Simulation summary

r²SCAN predicts that K2CdAu4S4 (Ibam) has a u_rms(K) along a at 298 K of 0.169 Å, a K rms displacement from equilibrium along b, ⟨u_b²⟩^(1/2), at 298 K of 0.173 Å, a √⟨u_c²⟩ of K at 298 K of 0.178 Å, a u_rms(Cd) along a at 298 K of 0.148 Å, a Cd rms displacement from equilibrium along b, ⟨u_b²⟩^(1/2), at 298 K of 0.195 Å and a √⟨u_c²⟩ of Cd at 298 K of 0.132 Å.
r²SCAN gives olivine magnesium orthogermanate a u_rms(Mg) along a at 298 K of 0.077 Å, a Mg rms displacement from equilibrium along b, ⟨u_b²⟩^(1/2), at 298 K of 0.074 Å, a √⟨u_c²⟩ of Mg at 298 K of 0.072 Å, a u_rms(Ge) along a at 298 K of 0.066 Å, a Ge rms displacement from equilibrium along b, ⟨u_b²⟩^(1/2), at 298 K of 0.066 Å and a √⟨u_c²⟩ of Ge at 298 K of 0.053 Å.
r²SCAN+U gives Li1 Mn1 O4 V1 (Cmcm) a u_rms(Li) along a at 298 K of 0.162 Å, a Li rms displacement from equilibrium along b, ⟨u_b²⟩^(1/2), at 298 K of 0.108 Å, a √⟨u_c²⟩ of Li at 298 K of 0.105 Å, a u_rms(Mn) along a at 298 K of 0.086 Å, a Mn rms displacement from equilibrium along b, ⟨u_b²⟩^(1/2), at 298 K of 0.081 Å and a √⟨u_c²⟩ of Mn at 298 K of 0.079 Å.
r²SCAN+rVV10 gives Ca1 La2 Se4 (P2/m) a u_rms(Se) along a at 298 K of 0.101 Å, a Se rms displacement from equilibrium along b, ⟨u_b²⟩^(1/2), at 298 K of 0.100 Å and a √⟨u_c²⟩ of Se at 298 K of 0.103 Å.
r²SCAN predicts that B4 Ba1 Se7 (Pmn2₁) has a u_rms(Se) along a at 298 K of 0.080 Å, a Se rms displacement from equilibrium along b, ⟨u_b²⟩^(1/2), at 298 K of 0.085 Å and a √⟨u_c²⟩ of Se at 298 K of 0.081 Å.
r²SCAN gives SrMgO2 (Pnma) a u_rms(Sr) along a at 298 K of 0.085 Å, a Sr rms displacement from equilibrium along b, ⟨u_b²⟩^(1/2), at 298 K of 0.069 Å, a √⟨u_c²⟩ of Sr at 298 K of 0.076 Å, a u_rms(Mg) along a at 298 K of 0.080 Å, a Mg rms displacement from equilibrium along b, ⟨u_b²⟩^(1/2), at 298 K of 0.072 Å and a √⟨u_c²⟩ of Mg at 298 K of 0.074 Å.
r²SCAN+rVV10 predicts that Sr2CaP2 (Cmc21) has a u_rms(P) along a at 298 K of 0.099 Å, a P rms displacement from equilibrium along b, ⟨u_b²⟩^(1/2), at 298 K of 0.106 Å and a √⟨u_c²⟩ of P at 298 K of 0.114 Å.
r²SCAN+rVV10 predicts that Ba2OBr2 (Ibam) has a u_rms(Ba) along a at 298 K of 0.147 Å, a Ba rms displacement from equilibrium along b, ⟨u_b²⟩^(1/2), at 298 K of 0.132 Å, a √⟨u_c²⟩ of Ba at 298 K of 0.116 Å, a u_rms(O) along a at 298 K of 0.133 Å, an O rms displacement from equilibrium along b, ⟨u_b²⟩^(1/2), at 298 K of 0.139 Å and a √⟨u_c²⟩ of O at 298 K of 0.110 Å.
r²SCAN gives beta-calcium pentafluoroaluminate a u_rms(F) along a at 298 K of 0.120 Å, a F rms displacement from equilibrium along b, ⟨u_b²⟩^(1/2), at 298 K of 0.122 Å and a √⟨u_c²⟩ of F at 298 K of 0.111 Å.
r²SCAN predicts that La2 O5 Sn1 (Pnma) has a u_rms(La) along a at 298 K of 0.118 Å, a La rms displacement from equilibrium along b, ⟨u_b²⟩^(1/2), at 298 K of 0.071 Å, a √⟨u_c²⟩ of La at 298 K of 0.096 Å, a u_rms(Sn) along a at 298 K of 0.072 Å, a Sn rms displacement from equilibrium along b, ⟨u_b²⟩^(1/2), at 298 K of 0.058 Å and a √⟨u_c²⟩ of Sn at 298 K of 0.068 Å.
r²SCAN predicts that junitoite (CaZn₂Si₂O₇·H₂O) has a u_rms(O) along a at 298 K of 0.101 Å, an O rms displacement from equilibrium along b, ⟨u_b²⟩^(1/2), at 298 K of 0.100 Å and a √⟨u_c²⟩ of O at 298 K of 0.093 Å.
r²SCAN+rVV10 predicts that In2 S2 Se1 Si1 (P1̄) has a u_rms(In) along a at 298 K of 0.238 Å, an In rms displacement from equilibrium along b, ⟨u_b²⟩^(1/2), at 298 K of 0.227 Å, a √⟨u_c²⟩ of In at 298 K of 0.274 Å, a u_rms(Si) along a at 298 K of 0.147 Å, a Si rms displacement from equilibrium along b, ⟨u_b²⟩^(1/2), at 298 K of 0.132 Å and a √⟨u_c²⟩ of Si at 298 K of 0.127 Å.